- MgGeAs2 in I-42d: the study of doping limits (r²SCAN+rVV10, against HSE06's band edges) n-type doping limit below the conduction-band bottom 0.17 eV, p-type doping limit above the valence-band top 0.14 eV